RaFAt(100) slab [P4/nmm], film 9.6 angstroms in thickness by PBEsol → CBM depth below vacuum 2.1 eV
CaHgBr₂ [R3̄m] by HSE06 (remark: doubtful) → conduction-band effective mass 0.45 m_0
TaWCr₂ [P4/mmm] by LDA → near-Fermi-level density of states (DOS, window half-width ≈ 0.4 eV) 0.634 states/eV per atom
Hf₂ZnN(112̄0) slab [R3̄m], film 9.6 angstroms in thickness by LDA → electron work function 3.1 eV
HfGe₂SiO₈ [Pm] by HSE06 → calculated largest gap near EF 3.694 eV, calculated HOMO-LUMO gap 3.694 eV
Nb₄VC₂N₃ [Amm2] by r²SCAN+SOC → near-Fermi-level density of states (DOS, window half-width ≈ 0.4 eV) 0.492 states/eV per atom
Mg4La2IrRh [Amm2], (010) surface, 6.2 Å film by HSE06 → electron work function 3.3 eV
TaIr [P4/mmm] by PBEsol → frequency of the lowest Γ-point optical mode (negative values denote imaginary frequencies) 126.0 cm-1